First-principles data

According to PBEsol on HSE06 geometries, the Mg-Mg pair (Mg(In)–Mg(In)) in bixbyite In2O3 (charge -1, spin 1/2, on the In site with 6 O at a mean 2.18 Å and the In site with 6 O at a mean 2.19 Å, about C1 symmetry, nucleus: In with 6 O at 2.14 to 2.24 Å, 4.69 Å from the atom with the most spin) (remark: this charge is never the stable one) has a C_Q(¹¹⁵In) of -82.7 MHz and a site spin magnetisation (Voronoi-cell integration) of 0.003 electrons.